Calculated properties

Within r2SCAN+rVV10, Zr2NbCN2 [I4/mmm] is found to have a formation energy from the elements of -1.57 eV atom⁻¹. Within GGA-PBEsol, Zr₃TaPt₂Ge₄ [Cm, No. 8] is found to have a formation energy from the elements of -0.78 eV atom⁻¹. Within r2SCAN meta-GGA, SnPb₂CdS₄ [P4/mmm, No. 123] is found to have a formation energy from the elements of -0.57 eV atom⁻¹. Within GGA-PBEsol, PtAgCu₂ [R-3m, No. 166] is found to have a formation energy from the elements of -0.01 eV atom⁻¹. Within r2SCAN+D3(BJ)-ATM, MgZrO₃ [R-3, No. 148] is found to have a formation energy from the elements of -3.40 eV atom⁻¹. Within r2SCAN meta-GGA, Sc₄ZrRu₅ [P4/mmm, No. 123] is found to have a formation energy from the elements of -0.63 eV atom⁻¹. TiSn2Pt2Se10 [C2/m] was studied in MACE-MPA-0 (machine-learned potential) (remark: doubtful: it includes the strain energy of another functional's geometry), where its formation energy from the elements equals -0.50 eV atom⁻¹. HfCo₂P₂ [P-3m1, No. 164] was studied in vdW-DF-cx (remark: doubtful: it includes the strain energy of another functional's geometry), where its formation energy from the elements equals -0.94 eV atom⁻¹. Within BEEF-vdW, Ti₂PdSi₂ [P4/mbm, No. 127] is found to have a formation energy from the elements of -0.75 eV atom⁻¹. CuAuSn₈ [C222, No. 21] was studied in BEEF-vdW (remark: doubtful: it includes the strain energy of another functional's geometry), where its formation energy from the elements equals 0.03 eV atom⁻¹. Ca₄MgS₅ [Immm, No. 71] was studied in optB88-vdW, where its formation energy from the elements equals -2.38 eV atom⁻¹. W₆Si₃CN₂ [P2, No. 3] was studied in r2SCAN-L, where its formation energy from the elements equals 0.05 eV atom⁻¹.